Simulation summary

α-cristobalite SiO2(101) with 4.9 single silanols per nm², band of the bend of CH bonded to two C and Ir (mixed with the rock of CH2 bonded to two C; the 8th highest in wavenumber of 8 such; one mode per cell) at the reacting site after the step O-H* + Ir(EtCp)(cod) → O-Ir(cod)* + EtCpH (cod = 1,5-cyclooctadiene), 1.6 nm² cell by GGA-PBEsol (remark: not checked against measurements; another conformer than in r2SCAN+rVV10; the product may have lower forms) => integrated IR absorption intensity per cell, polarised along the surface normal 2.9 km/mol
Si(100)-(2×1) surface made up of H–Si–Si–NH₂ dimers with all NH₂ groups on one side of the row, band of the bend of SiH bonded to three Si (4 modes per cell) at the reacting site after the step N-H* + MoO2Cl2 → N-MoO2Cl* + HCl, A_cell = 1.2 nm² by rev-vdW-DF2 (remark: not checked against measurements; the product may have lower forms) => integrated IR absorption intensity per cell, polarised along the surface normal 3.4 km/mol